According to HSE06 hybrid DFT, Sc2SeS2 (Immm) has an ε_inf of 6.88, a real part of the refractive index of 2.62, a linear birefringence of 0.190, a normal-incidence reflectivity from ε_∞ of 0.201 and an electronic polarisability of 18.0 Å³ per formula unit. According to r2SCAN meta-GGA, SmCrS3 (Pnma) (remark: without LO-TO splitting) has a highest optical phonon frequency at Γ of 383 1/cm. According to r²SCAN+U, Ca2MnSbO6 (P-1) (600 K) has a frequency below which phonons contribute 50% of κ_L of 78 1/cm and a frequency below which phonons contribute 90% of κ_L of 303 1/cm. According to r2SCAN meta-GGA, MgZn2TeO6 (C2/c) has a frequency of the highest phonon mode of 766 1/cm, a highest longitudinal-optic mode frequency at the Brillouin zone centre of 766 1/cm, an average phonon frequency of 373 1/cm, a first-moment Debye temperature of 715 K, a maximum phonon gap of 24 1/cm and an E_ZPE of 69.4 meV/atom. At the r²SCAN+rVV10 and r²SCAN level, BaAg2SiSe3S (P1) shows an electron Fröhlich coupling constant of 0.967, a conduction-band polaron binding energy of 19 meV, an electron polaron mass of 0.28 m₀, a Frohlich coupling strength for holes of 1.23, an E_bind of the hole polaron of 24 meV and a hole polaron effective mass of 0.48 m₀. According to r²SCAN with spin–orbit coupling, mobile electrons in MgAl4O7 (C2/c) has a largest ratio of power factor to scattering time at 300 K of 2.7 ×10¹⁰ W/(m K² s), a largest ratio of power factor to scattering time at 600 K of 7.4 ×10¹⁰ W/(m K² s) and a largest ratio of power factor to scattering time at 900 K of 13 ×10¹⁰ W/(m K² s). According to HSE06 with spin–orbit coupling, holes in ZnAl2O4 spinel (Fd-3m) has a largest ratio of power factor to scattering time at 300 K of 33 ×10¹⁰ W/(m K² s), a largest ratio of power factor to scattering time at 600 K of 69 ×10¹⁰ W/(m K² s) and a largest ratio of power factor to scattering time at 900 K of 88 ×10¹⁰ W/(m K² s). According to r2SCAN meta-GGA, YCoSi2 (Cmcm) has a critical temperature for superconductivity with Coulomb parameter μ* = 0.10 of 2.0 K and a critical temperature for superconductivity with Coulomb parameter μ* = 0.16 of 0.54 K. According to HSE06 with spin–orbit coupling, mobile electrons in γ-PdCl2 has a thermopower S with 1e+18 carriers/cm³ at 300 K of -524 uV/K, a thermopower S with 1e+19 carriers/cm³ at 300 K of -328 uV/K, a thermopower S with 1e+20 carriers/cm³ at 300 K of -150 uV/K and a thermopower S with 1e+21 carriers/cm³ at 300 K of -47 uV/K. According to r²SCAN with spin–orbit coupling, holes in YMoN3 (Ama2) (remark: The undoped crystal's own electrons and holes change the coefficient by 10 μV/K or more up to 10¹⁸ per cm³ at 900 K, and the second set's often at heavier doping and lower temperature too. Those values hang on the gap, and on giving electrons and holes the same relaxation time. r2SCAN usually makes a gap too narrow. HSE06 gives these bands a gap of 1.98 eV) has a largest ratio of power factor to scattering time at 300 K of 33 ×10¹⁰ W/(m K² s), a largest ratio of power factor to scattering time at 600 K of 52 ×10¹⁰ W/(m K² s) and a largest ratio of power factor to scattering time at 900 K of 57 ×10¹⁰ W/(m K² s). At the r²SCAN with spin–orbit coupling level, Bi3AsSe3 (P21/m) (remark: The undoped crystal's own electrons and holes change the coefficient by 10 μV/K or more up to 10¹⁹ per cm³ at 300 K, up to 10²⁰ at 600 K and up to 10²⁰ at 900 K, and the second set's often at heavier doping and lower temperature too. Those values, of which some even have their sign reversed, hang on the gap, and on giving electrons and holes the same relaxation time. r2SCAN usually makes a gap too narrow. HSE06 gives these bands a gap of 0.04 eV) shows a Seebeck coefficient S of the undoped material in its most conductive direction at 300 K of 42 uV/K, a Seebeck coefficient S of the undoped material in its most conductive direction at 600 K of -8 uV/K, a Seebeck coefficient S of the undoped material in its most conductive direction at 900 K of -51 uV/K, a Seebeck coefficient S of the undoped material at 300 K along the axis of second-highest conductivity of -153 uV/K, a Seebeck coefficient S of the undoped material at 600 K along the axis of second-highest conductivity of -156 uV/K and a Seebeck coefficient S of the undoped material at 900 K along the axis of second-highest conductivity of -151 uV/K. At the r²SCAN+U level, Ca2MoO4 (Pbca) (600 K) shows a phonon frequency at 50% of cumulative κ_lat (grain size 100 nm) of 85 1/cm and a phonon frequency at 90% of cumulative κ_lat (grain size 100 nm) of 251 1/cm. At the r2SCAN meta-GGA level, SrCaTi2O6 (Pmc21) shows a position of the strongest infrared absorption band of 63 1/cm, an integrated molar absorption coefficient of the strongest IR band of 4120 km/mol, an infrared intensity sum of 18935 km/mol and a maximum polar LO phonon wavenumber of 806 1/cm. At the r2SCAN meta-GGA level, Ba2CaSeO6 (Fm-3m) (300 K) shows a phonon frequency at 50% of cumulative κ_lat (grain size 100 nm) of 93 1/cm and a phonon frequency at 90% of cumulative κ_lat (grain size 100 nm) of 278 1/cm. According to PBEsol with spin–orbit coupling, Ta5As4 (I4/m) has an unscreened plasma frequency of 2.5 eV, a Fermi-surface rms of the electron group velocity of 0.35 ×10⁶ m/s, a N(E_F) for both spins of 0.35 per eV per atom, a λ of 0.31, a transport electron-phonon coupling constant of 0.30 and a phonon energy at which the cumulative transport electron-phonon coupling reaches half its total of 17 meV. At the r2SCAN meta-GGA level, LiIO4 (P21/c) (remark: without LO-TO splitting) shows a highest optical phonon frequency at Γ of 896 1/cm. At the r²SCAN+U and HSE06 level, Rb2NaTiF6 (Immm) shows a position of the strongest infrared absorption band of 504 1/cm, an integrated molar absorption coefficient of the strongest IR band of 479 km/mol, an infrared intensity sum of 2163 km/mol and a maximum polar LO phonon wavenumber of 583 1/cm. According to HSE06 with spin–orbit coupling, CdZn4Te5 (P3m1) has a thermoelectric power of the undoped crystal at 900 K of -539 uV/K. At the r2SCAN meta-GGA level, Ag2BeSnS4 (I-4) shows a 298 K rms displacement ⟨u_c²⟩^(1/2) of sulfur atoms of 0.120 Å and a u_rms of S perpendicular to c at 298 K of 0.108 Å. At the HSE06 with spin–orbit coupling level, electrons in CsNaTe (P4/nmm) shows a thermopower S with 1e+18 carriers/cm³ at 300 K of -313 uV/K, a thermopower S with 1e+19 carriers/cm³ at 300 K of -132 uV/K and a thermopower S with 1e+20 carriers/cm³ at 300 K of -32 uV/K. At the r2SCAN meta-GGA level, Sm3CuSiS7 (P63) shows an ε_s of 14.7. According to r2SCAN meta-GGA, Ti2Ag (I4/mmm) has a λ of 0.30, a share of the total EPC constant due to the three lowest-frequency phonon branches of 43 %, a superconducting critical temperature T_c of 0.00 K, an anisotropic superconducting transition temperature of 0.00 K, a γ (with electron-phonon mass enhancement) of 4.8 mJ/(K² mol of formula units) and a N(E_F) for both spins of 0.52 per eV per atom. At the r²SCAN+U level, LiTiSi2O6 (C2/c) (remark: has imaginary modes; without LO-TO splitting) shows a highest optical phonon frequency at Γ of 1093 1/cm. According to r2SCAN meta-GGA, Ga(IO3)3 (P63) has an energy of the nonpolar reference structure relative to the polar phase of 461 meV/atom.